We ran AM05 on the (111) surface of fluorite-type CoSi2 (Fm-3m) (15.3 Å film) and found that its density of states within about 0.2 eV of the Fermi level is 0.461 states/eV per atom. We ran DFT (r2SCAN) on neutral H_i in GeHfO8SiSn (I-4m2, No. 119) (24-site supercell) and found that its largest shift of a host atom is 0.457 Å. When AuCrS2(11-20) (R-3m, No. 166) (t_film = 7.1 Å) is calculated with DFT (PBE), the electron affinity is 4.9 eV. When Cu_Ni (next to 8 Co, 2 Mn and 2 Ni) in Co4MnNi3 (P-4m2, No. 115) (Cu doping level: 8.33%) is calculated with DFT (PBE), the lattice constant a is 3.558 Å, the lattice constant c is 7.045 Å, the mean distance from the doped site to its 12 nearest neighbours is 2.522 Å and the change in volume per atom is 0.364 %. We ran DFT (r2SCAN) on B5GaIn2N8 (Pm, No. 6) and found that its volume is 9 Å³/atom. We ran DFT (LDA) on Ru2TaTi(110) (P4/mmm, No. 123) (t_film = 8.7 Å) (remark: doubtful: it includes the strain energy of another functional's geometry) and found that its surface energy is 2.7 J/m2. We ran DFT (PBE) on neutral V_Nb in Mo2NbW2 (I4mm, No. 107) (25-site supercell) and found that its density of states within about 0.4 eV of the Fermi level is 0.628 states/eV per atom. When MoSSe (P-3m1) is calculated with LDA (VWN), the calculated smallest direct gap is 1.585 eV. When InGaPAs (I212121) is calculated with DFT (PBE), the volume is 25 Å³/atom. We ran DFT (PBEsol) on Pb substituting for Ta (next to 4 Mo and 4 W) in Ta2WMo2 (I4mm) (10% Pb) and found that its density of states within about 0.4 eV of the Fermi level is 0.608 states/eV per atom. When Si4TaTi (F222, No. 22) is calculated with DFT (PBE), the density of states within about 0.2 eV of the Fermi level is 0.263 states/eV per atom. We ran MACE-MPA-0 (machine-learned potential) on CdKN2Y (P-4m2, No. 115) and found that its volume is 23 Å³/atom. When B11 AgZr(001) (P4/nmm, No. 129) (t_film = 6.5 Å) is calculated with DFT (r2SCAN), the work function is 4.0 eV. We ran HSE06@PBE on a sheet of BiSbSeTe2 and found that its ionization energy is 5.4 eV. When BaHfN2(11-20) (R3m, No. 160) (t_film = 3.6 Å) is calculated with DFT (PBEsol), the surface energy is 0.6 J/m2. When AlMoSi(0001) (P3_212, No. 153) (t_film = 11.0 Å) is calculated with PET-MAD-S 1.6 (machine-learned potential), the surface energy is 2.3 J/m2.